- CrPd3Cu3 intermetallic in P63/m, #176, (0001)-oriented surface, 4.4 Å thick film: DFT-PBEsol (remark: not the ground state) γ_surf 1.61 J m-2
- Rh3In intermetallic in I4/mmm, #139, (100)-oriented surface, 7.9 Å thick film: rev-vdW-DF2 (remark: doubtful: it includes the strain energy of another functional's geometry) γ_surf 2.05 J m-2
- Ba2AgO4 in I4/mmm, (001) surface, 19.3 Å film: DFT (LDA) (remark: doubtful: it includes the strain energy of another functional's geometry) γ_surf 0.71 J m-2
- Nb8In intermetallic in I4/mmm, #139, (110)-oriented surface, 6.9 Å thick film: DFT-r2SCAN γ_surf 2.61 J m-2
- Cd2OTe (110) surface in I-42d, #122, 8.2 Å thick film: SevenNet-l3i5 (machine-learned potential) γ_surf 0.32 J m-2
- cesium samarium sulfide (CsSmS2) in R-3m, #166, (11-20)-oriented surface, 4.2 Å thick film: CHGNet 0.3.0 (machine-learned potential) γ_surf 0.30 J m-2
- ZrNbGa intermetallic in P4/nmm, #129, (100)-oriented surface, 3.8 Å thick film: SevenNet-l3i5 (machine-learned potential) γ_surf 1.76 J m-2
- ordered Ba0.5Sr0.5ZrO3 (100) surface in I-42m, #121, 11.6 Å thick film: DFT-PBEsol γ_surf 1.17 J m-2
- strontium antimonide (SrSb2) in P21/m, #11, (010)-oriented surface, 6.5 Å thick film: DFT-HSE06 (remark: doubtful: it includes the strain energy of another functional's geometry) γ_surf 0.67 J m-2
- HfTi5In6 intermetallic in Immm, #71, (001)-oriented surface, 12.6 Å thick film: r2SCAN+SOC γ_surf 1.35 J m-2
- BaIr4In6 intermetallic in I-42m, #121, (100)-oriented surface, 10.5 Å thick film: DFT-HSE06 (remark: doubtful: it includes the strain energy of another functional's geometry) γ_surf 1.36 J m-2
- GeSiC2 in Ama2, (100) surface, 7.9 Å film: DFT-PBEsol γ_surf 0.43 J m-2
- rhodium aluminum germanide (RhAl4Ge) in I41/amd, #141, (110)-oriented surface, 8.4 Å thick film: DFT-PBEsol γ_surf 1.31 J m-2
- LaTaN2O (010) surface in Pbcm, #57, 8.4 Å thick film: DFT-r2SCAN γ_surf 1.47 J m-2
- manganese ruthenium arsenide (MnRu2As) in Fm-3m, #225, (110)-oriented surface, 8.4 Å thick film: DFT (LDA) (remark: doubtful: it includes the strain energy of another functional's geometry) γ_surf 1.74 J m-2
- Ti3Ru in P4/mmm, (110) surface, 6.4 Å film: DFT-PBEsol γ_surf 2.17 J m-2
- Pb3SSe2 (010) surface in P21/m, #11, 8.5 Å thick film: PBEsol+SOC (remark: doubtful: it includes the strain energy of another functional's geometry) γ_surf 0.36 J m-2
- silver nitrate (001) surface in P21212, #18, 5.1 Å thick film: DFT-HSE06 γ_surf 0.14 J m-2
- In3Sb2 in P-3m1, (10-10) surface, 4.2 Å film: DFT (LDA) (remark: doubtful: it includes the strain energy of another functional's geometry) γ_surf 0.68 J m-2
- ScAg8 intermetallic in I4/mmm, #139, (110)-oriented surface, 12.2 Å thick film: BLYP γ_surf 0.56 J m-2
- ScVO4 in P2/c, (010) surface, 15.6 Å film: PET-OMat-S (machine-learned potential) γ_surf 0.49 J m-2
- Ba2SrB2O6 (100) surface in C2/m, #12, 8.5 Å thick film: DFT-PBEsol γ_surf 0.80 J m-2
- Zr2Sn intermetallic in I4/mmm, #139, (101)-oriented surface, 13.8 Å thick film: DFT-r2SCAN γ_surf 1.79 J m-2
- ordered In0.4Al0.6As (010) surface in Cm, #8, 6.2 Å thick film: mBEEF (remark: doubtful: it includes the strain energy of another functional's geometry) γ_surf 0.72 J m-2
- tantalum selenide (TaSe4) in P4/mcc, #124, (110)-oriented surface, 8.3 Å thick film: MACE-MPA-0 (machine-learned potential) γ_surf 0.03 J m-2
- Pb3Sn3S2Se4 (10-10) surface in P-3m1, #164, 10.9 Å thick film: HISS (remark: doubtful: it includes the strain energy of another functional's geometry) γ_surf 0.28 J m-2
- barium hexafluoronickelate(IV) in R-3m, #166, (11-20)-oriented surface, 11.0 Å thick film: DFT-HSE06 γ_surf 0.22 J m-2
- InBiTe2 in R3m, (11-20) surface, 6.6 Å film: DFT (LDA) (remark: doubtful: it includes the strain energy of another functional's geometry) γ_surf 0.48 J m-2
- PdAuAgCu intermetallic in P4mm, #99, (110)-oriented surface, 4.0 Å thick film: PET-MAD-S 1.6 (machine-learned potential) γ_surf 1.34 J m-2
- LuPb2 intermetallic in I4/mmm, #139, (101)-oriented surface, 7.3 Å thick film: DFT-PBEsol γ_surf 0.76 J m-2
- Cd2Zn3S5 in C2, (100) surface, 17.6 Å film: DFT-r2SCAN γ_surf 0.92 J m-2
- Ca4BiTe2Br in I4/mmm, (100) surface, 15.7 Å film: DFT-r2SCAN γ_surf 0.36 J m-2